Simulation summary

Task: estimate the LAK result for InTi2C MAX phase (remark: the same as without the splitting, since it is a metal in LAK).
Answer: highest zone-centre mode frequency (LO/TO splitting included) 632 cm-1

Q: What does optB88-vdW give for 1T-VSe2 (P-3m1) (remark: the same as without the splitting, since it is a metal in optB88-vdW)?
A: The highest zone-centre mode frequency (LO/TO splitting included) is 323 cm-1.

Q: What does PBE+D3 give for Ruddlesden-Popper TiSr2O4?
A: The highest zone-centre mode frequency (LO/TO splitting included) is 718 cm-1.

Task: estimate the HSE06+D3 result for TmPO4 (I41/amd).
Answer: highest zone-centre mode frequency (LO/TO splitting included) 1228 cm-1

Q: What does PBE+D3 give for YAG (Al5Y3O12) (Ia-3d)?
A: The highest zone-centre mode frequency (LO/TO splitting included) is 847 cm-1.

Q: What does B3LYP give for TiS3 (P21/m) (remark: it relaxed far from the starting structure)?
A: The highest zone-centre mode frequency (LO/TO splitting included) is 573 cm-1.

Task: estimate the revPBE+D3 result for K3YF6 (P21/c).
Answer: highest zone-centre mode frequency (LO/TO splitting included) 445 cm-1

Task: estimate the r²SCAN result for NaCl.
Answer: highest zone-centre mode frequency (LO/TO splitting included) 260 cm-1 and wavenumber of the LO mode at the zone centre 260 cm-1
In experiments on NaCl (Fm-3m), the zone-centre LO phonon is 264 cm⁻¹ (cubic).

Task: estimate the GGA-PBEsol result for pyrochlore Zr2Nd2O7.
Answer: highest zone-centre mode frequency (LO/TO splitting included) 742 cm-1

Task: estimate the vdW-DF3-opt2 result for alpha-IrNa2O3 (remark: the same as without the splitting, since it is a metal in vdW-DF3-opt2).
Answer: highest zone-centre mode frequency (LO/TO splitting included) 530 cm-1

Q: What does PBE+D3 give for rock-salt KBr (Fm-3m)?
A: The highest zone-centre mode frequency (LO/TO splitting included) is 163 cm-1 and the wavenumber of the LO mode at the zone centre is 163 cm-1.
As measured, KBr (Fm-3m) has a zone-centre LO phonon of 165 cm⁻¹ (infrared reflectivity oscillator fit).

Task: estimate the vdW-DF-cx result for rock-salt YbS (remark: the same as without the splitting, since it is a metal in vdW-DF-cx).
Answer: highest zone-centre mode frequency (LO/TO splitting included) 240 cm-1
In experiments on it, the zone-centre LO phonon is 272 cm⁻¹ (300 K).

Q: What does r²SCAN0 give for xenotime HoPO4?
A: The highest zone-centre mode frequency (LO/TO splitting included) is 1233 cm-1.

Q: What does RPBE give for Mg3Al2Si3O12 (Ia-3d)?
A: The highest zone-centre mode frequency (LO/TO splitting included) is 1001 cm-1.

Q: What does B3LYP give for zero-dimensional perovskite Cs4PbBr6 (R-3c)?
A: The highest zone-centre mode frequency (LO/TO splitting included) is 117 cm-1.

Q: What does PBE+U give for sulvanite VCu3S4 (P-43m)?
A: The highest zone-centre mode frequency (LO/TO splitting included) is 444 cm-1.

Q: What does r²SCAN+D4 give for scheelite-type MoCaO4 (I41/a)?
A: The highest zone-centre mode frequency (LO/TO splitting included) is 920 cm-1.

Q: What does HSE give for alpha-Sb2Te3?
A: The highest zone-centre mode frequency (LO/TO splitting included) is 178 cm-1.

Q: What does GGA-PBE give for layered CoLiO2?
A: The highest zone-centre mode frequency (LO/TO splitting included) is 608 cm-1.

Task: estimate the HSEsol result for 1T-ZrS2.
Answer: highest zone-centre mode frequency (LO/TO splitting included) 363 cm-1

Q: What does PBEsol, harmonic, on the crystal relaxed again in that give for cubic perovskite ZrBaO3?
A: The highest zone-centre mode frequency (LO/TO splitting included) is 691 cm-1.

Q: What does PBEsol, harmonic, on the crystal relaxed again in that give for wurtzite CdS (P63mc)?
A: The highest zone-centre mode frequency (LO/TO splitting included) is 295 cm-1.
Experimentally, it has a zone-centre LO phonon of 305 cm⁻¹ (bulk value, Raman).

Task: estimate the revPBE+D3 result for bismoclite (BiOCl).
Answer: highest zone-centre mode frequency (LO/TO splitting included) 518 cm-1

Q: What does GGA-PBEsol give for spinel Fe2ZnO4 (Fd-3m) (remark: the same as without the splitting, since it is a metal in PBEsol)?
A: The highest zone-centre mode frequency (LO/TO splitting included) is 693 cm-1.